monoclinic Mg3PCl3 in Pm, no. 6
functional: DFT-PBEsol
low-frequency dielectric constant: 6.1

rhombohedral KAgF6 in R-3m, no. 166, at 3 GPa
functional: DFT (r2SCAN)
remark: doubtful: two programs disagree under PBEsol
dilatation ΔV/V: -9.262 %

monoclinic ordered Zr0.75Ti0.25Se2 in Cm, no. 8
functional: DFT-PBEsol
V/N: 21.9 A^3/atom

MoSeTe in P-3m1
functional: BEEF-vdW
lowest zone-centre optic mode frequency (negative when imaginary): 13.01 1/cm